Calculated properties

Formula  Symmetry  Theory  Remark  Result  experiment
La<sub>7</sub>Ni<sub>3</sub>  P6<sub>3</sub>mc  DFT (PBEsol)  -  resistivity of a square wire of width 8 nm at 300 K 237.6 μΩ·cm  -
Y<sub>2</sub>SCl<sub>2</sub>  R-3m  linear response in PBEsol  -  electron-phonon coupling constant λ 0.54  -
GeSi3  P-4m2  r2SCAN meta-GGA  -  computed Kane energy at the minimum direct band gap 0.21 eV  -
HfS<sub>2</sub>  P-3m1  HSE06 hybrid DFT  -  computed energy gap 2.07 eV  band gap = 1.96 eV
FeVSbO6  P42nm  r2SCANh  -  maximum local magnetic moment 4.00 μ_B; saturation magnetization 0.00 T; energy of the lowest non-ferromagnetic order relative to the ferromagnetic state -28 meV per magnetic atom  -
Cu2BeGeTe4  I-4  HSE06 hybrid DFT  -  minimum direct CB1–CB2 splitting near the CBM (HSE06, up to 5 eV) 1.37 eV  -
Fe<sub>8</sub>O<sub>9</sub>  P-1  r2SCAN+U  without LO-TO splitting  highest Γ-point phonon frequency 557 cm-1  -
Ba<sub>2</sub>Ge<sub>2</sub>Te<sub>5</sub>  Pna2<sub>1</sub>  r2SCAN meta-GGA  -  a-axis lattice thermal conductivity at 300 K (r2SCAN, phonon BTE) 0.62 W/(m·K); component of the lattice thermal conductivity tensor along b at 300 K (DFT-r2SCAN, BTE) 0.63 W/(m·K); lattice thermal conductivity κ<sub>L</sub> in the c direction at 300 K from the phonon BTE with the r2SCAN functional 0.69 W/(m·K); MFP below which phonons contribute 50% of κ<sub>lat</sub> at 300 K (r²SCAN, BTE) 21.7 nm; isotropic average of the lattice thermal conductivity tensor at 300 K without isotopic disorder (phonon Boltzmann equation, r2SCAN meta-GGA) 0.66 W/(m·K); Γ<sub>4ph</sub>/Γ<sub>total</sub> of heat-carrying phonons at 300 K (r2SCAN, BTE) 6.5 %  -